First-principles data

| Crystal | System | Functional | Remark | Polarization induced by 1 MV/cm (normal to the film, in the softer sense) [μC/cm²] | Energy density stored at 1 MV/cm (normal to the film, in the softer sense) [J/cm³] |
|---|---|---|---|---|---|
| rutile TiO2 with 2 Al for Ti and 1 O vacancy in 16 formula units | lowest arrangement found, (100) film at -1% biaxial strain, space group Cm, the ideal rutile cell's axes, single domain at 0 K and fixed strain | r²SCAN+rVV10 with PBEsol's Born charges and ε∞ | this method missed its lab check; the rutile cell can't hold a distortion that may lower it; r2SCAN+rVV10 missed a lab check of how strain shifts anatase's soft mode; undoped rutile TiO2 comes out much too soft | 7.31 | 3.55 |
| 4-formula-unit SrTiO$_3$ perovskite supercell with 1 La substituted for Sr and 1 Al for Ti | lowest arrangement found, (111) film clamped to the lattice of SrRuO3, space group P1, pseudocubic axes a ≤ b ≤ c, single domain at 0 K and fixed strain | r²SCAN+rVV10 with PBEsol's Born charges and ε∞ | this method missed its lab check; functionals disagree on how polar it is; for one orientation of the dopants; the cell is polar, so this may be a frozen ferroelectric's response; r2SCAN+rVV10 missed a lab check of how strain shifts anatase's soft mode; omits the quantum motion that keeps real SrTiO3 non-polar | 12.18 | 4.81 |
| Mg-doped rutile TiO$_2$ with 1 Mg replacing Ti and 1 O vacancy per 8 formula units | lowest-energy configuration found, (110) film under +2% biaxial strain, space group P1, ideal rutile axes with a ≤ b, single domain, constant strain, 0 K | r²SCAN+rVV10 with PBEsol's Born charges and ε∞ | this method missed its lab check; for one orientation of the dopants; the cell is polar, so this may be a frozen ferroelectric's response; r2SCAN+rVV10 missed a lab check of how strain shifts anatase's soft mode; undoped rutile TiO2 comes out much too soft | 4.34 | 2.17 |
| Al-doped rutile TiO$_2$ with 2 Al replacing Ti and 1 O vacancy per 8 formula units | coherent (110) epitaxy on SnO$_2$, most stable of the configurations tested, P1, ideal rutile setting with a ≤ b, single-domain state at 0 K, strain held fixed | LDA | the same calculation in r2SCAN+rVV10 missed its lab check; the cell is polar, so this may be a frozen ferroelectric's response; r2SCAN+rVV10 missed a lab check of how strain shifts anatase's soft mode; undoped rutile TiO2 comes out much too soft | 4.09 | 2.06 |
| perovskite SrTiO3 | (111) film at +2% biaxial strain, space group Cc, pseudocubic axes a ≤ b ≤ c, single domain at 0 K and fixed strain | PBEsol | the same calculation in r2SCAN+rVV10 missed its lab check; functionals give different space groups; seems to include a switch that may be irreversible; the cell is polar, so this may be a frozen ferroelectric's response; r2SCAN+rVV10 missed a lab check of how strain shifts anatase's soft mode; omits the quantum motion that keeps real SrTiO3 non-polar | 28.26 | 14.50 |
| Ge-doped rutile TiO$_2$ (1 Ge replacing Ti in 8 formula units) | (110) film coherently strained to IrO$_2$, space group Cm, ideal rutile axes with a ≤ b, single domain, constant strain, T = 0 K | r²SCAN+rVV10 with PBEsol's Born charges and ε∞ | this method missed its lab check; for one orientation of the dopants; seems to include a switch that may be irreversible; the cell is polar, so this may be a frozen ferroelectric's response; r2SCAN+rVV10 missed a lab check of how strain shifts anatase's soft mode; undoped rutile TiO2 comes out much too soft | 21.37 | 6.62 |
| Zr-substituted perovskite SrTiO$_3$ (1 Zr on Ti sites per 4 formula units) | (110) epi film, biaxial strain -2%, SG P1, pc axes a ≤ b, single domain, 0 K, const. strain | r²SCAN+rVV10 with PBEsol's Born charges and ε∞ | this method missed its lab check; for one orientation of the dopants; seems to include a switch that may be irreversible; the cell is polar, so this may be a frozen ferroelectric's response; r2SCAN+rVV10 missed a lab check of how strain shifts anatase's soft mode; omits the quantum motion that keeps real SrTiO3 non-polar | 33.44 | 2.37 |
| perovskite BaTiO3 | (001) film at 0% biaxial strain, space group R3m, pseudocubic axes a ≤ b, single domain at 0 K and fixed strain | PBEsol | the same calculation in r2SCAN+rVV10 missed its lab check; the cell is polar, so this may be a frozen ferroelectric's response; r2SCAN+rVV10 missed a lab check of how strain shifts anatase's soft mode | 7.16 | 4.18 |